Simulation summary

## CaMgGa3 (I-4m2), (101) surface
r2SCAN results
surface energy: 1.0 J/m²

## KCd$_4$As$_3$(0001) surface (R$\bar{3}$m, #166)
r2SCAN results
E$_{vac}$ − E$_F$: 1.5 eV